Computed values

Calculations on one Nb adatom on free-standing graphene with a H-saturated four-atom hole (one C and its three neighbours removed), one H per each of 6 edge atoms with RPBE on r²SCAN+rVV10 geometries (remark: not checked against measurements; leaving the opening costs more; a lower state that displaces an atom of the sheet isn't counted) yield a barrier to pass through the sheet from its deepest site of 0.31 eV.
With r²SCAN+rVV10, we obtain for one Cr adatom on unsupported graphene with a double vacancy whose 4 dangling bonds are each capped by one H (remark: not checked against measurements; assumes that the spin changes freely; a lower state that displaces an atom of the sheet isn't counted) a barrier to pass through the sheet from its deepest site of 0.59 eV.
With r²SCAN+rVV10, we obtain for single W atom on freestanding pristine monolayer 1H-WSe2 (remark: not checked against measurements; assumes that the spin changes freely; a lower state that displaces an atom of the sheet isn't counted) a barrier to pass through the sheet from its deepest site of 1.99 eV.
With HSE06+rVV10 on r²SCAN+rVV10 geometries, we obtain for single Hf atom on suspended single-layer InSe with one V_Se in the top face (remark: not checked against measurements; may not be converged; the atom pulls one of the sheet's from its place; the highest hop lies on one face, not in the crossing; a lower state that displaces an atom of the sheet isn't counted) a barrier to pass through the sheet from its deepest site of 1.69 eV.
With rev-vdW-DF2 on r²SCAN+rVV10 geometries, we obtain for Ru adatom on freestanding pristine 1H-WSe2 monolayer, biaxially stretched by 6% (remark: not checked against measurements) a barrier to pass through the sheet from its deepest site of 1.44 eV.
Calculations on Ti adatom on freestanding pristine 1H-MoS2 monolayer, biaxially stretched by 6% with rev-vdW-DF2 on r²SCAN+rVV10 geometries (remark: not checked against measurements; may not be converged; the highest hop lies on one face, not in the crossing) yield a barrier to pass through the sheet from its deepest site of 1.81 eV.
Calculations on one Au atom on free-standing monolayer 1H-MoS2 with a 21.8° tilt boundary of pentagons and heptagons, with S-S bonds with rev-vdW-DF2 on r²SCAN+rVV10 geometries (remark: not checked against measurements) yield a barrier to pass through the sheet from its deepest site of 1.21 eV.
Calculations on one Sn atom on a free-standing octahedral (1T) SnS2 monolayer missing one S atom from the upper face and a nearest S atom from the lower face with HSE06+rVV10 on r²SCAN+rVV10 geometries (remark: not checked against measurements) yield a barrier to pass through the sheet from its deepest site of 2.09 eV.